clean platinum (111) surface, ordered monolayer of the amine C6H7N (R-NH2 → RNH2*, R = phenyl) by rev-vdW-DF2 (remark: this kind of calculation missed its lab check; at one density or more, not every molecule is bonded to the surface) → packing density with the lowest energy per molecule among 3.75, 4.28 and 5 3.75 molecules/nm²
(001) facet of monoclinic-phase HfO2, fluorinated to 7.6 bridging F per nm², Al atom (bonded to 3 Cl, and to O of the surface) of intact adsorbed AlCl3, 0.95 nm⁻² coverage by r2SCAN ΔSCF on r2SCAN+rVV10 geometries (remark: not checked against measurements; one of several forms of this termination; the surface is metastable, as it has a lower form) → XPS chemical shift of Al 2p3/2 vs. Al bonded to 3 Cl in AlCl3(g) -1.89 eV, initial-state component of the Al 2p3/2 binding energy shift with respect to Al coordinated by 3 Cl atoms in gaseous AlCl3 -0.65 eV, final-state contribution to the Al 2p3/2 core-level shift relative to Al bonded to 3 Cl in gas-phase AlCl3 -1.24 eV
Si(111), with one F on each top Si atom, after adsorbing 5.2 F per nm², reaction HF(g) → F(surface) + 1/2 H2(g), 1.15 nm² cell by rev-vdW-DF2//r2SCAN+rVV10 (remark: r2SCAN+rVV10 missed its lab check on metals; a rebuilt layer, which a real surface needn't reach) → average ΔE of reaction over the coverage range from zero to the present coverage -1.00 eV
amorphous In-Ga-O with In:Ga = 1:2, O atom (bonded to 1 In and 2 Ga; 2.62 Å from the defect) at an O vacancy (charge 0; the missing O was bonded to 3 Ga; nearest metals Ga at 1.5 Å, Ga at 1.5 Å, Ga at 2.4 Å, Ga at 3.0 Å and Ga at 3.0 Å) by DFT-r2SCAN (remark: not checked against measurements; a learned potential made the glass; with the core hole its sign may differ) → initial-state oxygen 1s core-electron binding energy minus its mean value in the film without defects -0.32 eV, initial-state O 1s core-level binding energy shift relative to the same atom in the defect-free structure 0.08 eV
Co on Mo's site beside an adatom of H in free-standing monolayer 2H-MoS2 by r2SCAN+rVV10 + spin-orbit coupling (remark: such values missed their lab check) → (2+/1+) charge transition level above the VBM -0.68 eV, (2+/1+) charge transition level below the CBM 2.41 eV, ε(+2/+1) − E_vac -6.81 eV, (1+/0) charge transition level above the VBM 0.28 eV, (1+/0) charge transition level below the CBM 1.45 eV, ε(+1/0) − E_vac -5.85 eV
MgZnO2 (Pmc21) with 12.5% of the Zn sites occupied by W (2.6×10²¹ cm⁻³), ordered alloy, neutral dopants (periodic supercell), pristine r2SCAN lattice, site symmetry Cs, spin-orbit coupling excluded by DFT-r2SCAN (remark: not checked against measurements; the host is distorted throughout the cell; another form is close in energy, and other methods may prefer it; the valence band edge is ill-defined) → mean energy of the 2nd-lowest spin-majority W d-like level in the CB above the VB edge 6.75 eV, bottom of the second-lowest majority-spin tungsten d level in the conduction band above the valence band edge 5.40 eV, maximum energy of the second-lowest majority-spin W d level within the conduction band above the VBM 8.48 eV, filling of the second majority-spin W d level counted up from the lowest, in the conduction band 0.0 %, fraction of the second-lowest majority-spin W d conduction-band state localized on W 36 %
C substituting for O, with H added, near the a-Al2O3/a-InGa3Zn2O8 interface, z = 1.8 Å into amorphous InGa3Zn2O8, with z = 0 at interface 1 by HISS (remark: one site in one model; one charge is only metastable; the glass itself may hold the carrier; the passivant doesn't stay bonded at the defect; includes a wider rearrangement of the stack; an unsure charge correction; its depth differs with its charge; the same calculation in HSE06 missed its lab check) → Et − Ev (+5/+4), a-InGa3Zn2O8 4.72 eV, Et − Ev (+3/+2), a-InGa3Zn2O8 4.72 eV
aqueous-phase oxidation of Si(OH)2-Si at its Si-Si bond (edge site, H-passivated Si10 cluster, (100) model) by H2O2 with HCl, microsolvated by 3 additional waters, 1 M etchant with its components preassociated, oxidation via a stepwise route by LC-ωPBE-D3(BJ)/SMD//B3LYP-D4 (remark: this method missed its lab check) → Δ‡G at 25 °C (greatest increase from the reactants or any preceding local minimum) 115.8 kJ/mol, per-bond log10 TST rate (rate in s⁻¹) for 1 M preassociated etchant at T = 25 °C -7.5
amorphous In-Zn-O with In:Zn = 1:3, O atom (bonded to 3 Zn; 2.94 Å from the defect) at interstitial H (charge +1; as a hydroxyl; nearest metals Zn at 2.3 Å, Zn at 2.4 Å, In at 2.7 Å, Zn at 2.9 Å and Zn at 3.2 Å) by HSE06 on r2SCAN geometries (remark: such values missed their lab check; a learned potential made the glass; includes a lasting rearrangement of the glass) → C_Q (e²qQ/h) of ¹⁷O -4.12 MHz
substrate-free film of 6 cation layers cut parallel to (001) from crystalline TiO2 of the α-PbO2 structure type (Pbcn), Miller indices referred to a 4.5 × 5.5 × 4.9 Å cell, 2×1 surface cell, 5 H2O adsorbed per 50 Å² cell on each surface by one-shot HSE06 on r2SCAN+rVV10 orbitals and geometries (remark: not checked against measurements; these methods wrongly put other TiO2 phases below rutile) → relative energy (bulk P42/mnm rutile plus free H2O at 0 K taken as zero) -92.1 meV per cation, parent-crystal energy referenced to the bulk P42/mnm rutile phase -8.7 meV per cation
4H-carborundum, Ga–Ga defect pair (GaSi–GaSi), 4H polytype, charge -1, spin 1/2, on the hexagonal site of Si and the hexagonal site of Si, about Cs symmetry, nucleus: C with 4 Si at 1.87 to 1.89 Å, 2.99 Å from the atom with the most spin, mean of 2 alike by r2SCAN on HSE06 geometries → local spin population from Voronoi analysis 0.027 electrons
titanium disilicide (space group Cmcm), Zn replacing Ti (ZnTi) by PBEsol on r2SCAN geometries (remark: not checked against measurements) → defect formation energy of dissolved Zn, chemical potentials fixed by bulk Zn and bulk Ti 4.16 eV